Calculated properties

Compound; Space group; Case; Functional; Result
Mo3Zn; Pm-3n; -; r²SCAN; enthalpy of formation 0.03 eV/atom
TiWVC3; P3m1; +1% (10-10) biaxial strain, out-of-plane dimension fixed; r²SCAN; lowest zone-centre optic mode frequency (negative when imaginary) 92.64 cm-1
Ti4Si3C; Pm-3m; -; HSE; calculated energy gap 0.00 eV
TaInO2; R-3m; -; HSE; V/N 14.7 Å³ per atom
ZrMo3CN3; P3m1; -; r2SCAN+SOC; enthalpy of formation -0.64 eV/atom
PbO2; I41/amd; -1.5% biaxial strain in the (100) plane; PET-MAD-S 1.6 (machine-learned potential); "strain-induced change in total energy 4.688 meV atom⁻¹; average in-plane stress (tensile positive) -3.280 GPa"
Hg2Mg2Se3Te; P-4m2; +1.6% (100) biaxial strain, out-of-plane dimension fixed; HSE; lowest zone-centre optic mode frequency (negative when imaginary) 20.00 cm-1
K2Cu2SeS; C2/m; -; PET-MAD-S 1.6 (machine-learned potential); "aggregate shear-wave velocity VS 2.634 km/s; Debye characteristic temperature from elastic data 305.8 K"